Calculated properties

intermetallic Ti2PdPt9 in P4/mmm, tetragonal by DFT (r2SCAN) => number of 3d electrons per titanium atom in filled states 2.7, centre of gravity of the occupied Ti 3d states with respect to the Fermi energy -3.08 eV, number of 4d electrons per palladium atom in filled states 9.2, centre of gravity of the occupied Pd 4d states with respect to the Fermi energy -2.52 eV, number of 5d electrons per platinum atom in filled states 8.9, centre of gravity of the occupied Pt 5d states with respect to the Fermi energy -3.68 eV